DFT results

clean NiAl(110) surface, ordered monolayer of the carboxylic acid C12H25NO2 (R-COOH → RCOO* + ½ H2, R = 11-aminoundecyl) by BEEF-vdW on rev-vdW-DF2 geometries (remark: this kind of calculation missed its lab check) -> packing density with the lowest energy per molecule (out of 3.46 and 4.33) 3.46 molecules/nm²
tetragonal barium metatitanate [P4mm, #99], cleavage fracture on (110) planes, tetragonal perovskite, cut dividing one atomic layer between the two sides, O outermost on both by HSE06 on r²SCAN geometries (remark: not checked against measurements; in r2SCAN the structure is unstable, or nearly so, even before it's strained; may depend on the slab's thickness) -> relaxed work of separation (both faces together, in the 1×1 cell) 2.12 J/m²